First-principles data

r2SCAN predicts that Pd₃Se₂ (#155) (remark: metallic, and in good metals electrons carry most of the heat) has an electronic thermal conductivity by Wiedemann Franz at 300 K of 28 W/(m K), a bulk over shear modulus of 2.96, a longitudinal sound speed of 4.12 km/s, a transverse sound speed of 1.99 km/s, a mean sound speed of 2.23 km/s, a Debye temperature of 249 K and a minimum lattice thermal conductivity of 0.63 W/(m K).

r²SCAN+U predicts that KFeTi₂O₆ (#15) has an electron density of states mass of 5.7 m_e, an effective density of conduction states at 300 K of 3.4e+20 per cm³, a distance to the next conduction band of its spin of 0.00 eV, a hole mass of 9.7 m_e, a hole density of states mass of 12 m_e and an effective density of valence states at 300 K of 1.1e+21 per cm³.